DFT results

## alpha-Zr [P6_3/mmc]
AM05 results
density of states within about 0.2 eV of the Fermi level: 1.020 states/eV per atom
mean Fermi velocity: 2.887 10⁵ m/s

## PdGa2 [I4/mcm]
r2SCAN meta-GGA results
density of states within about 0.2 eV of the Fermi level: 0.385 states/eV per atom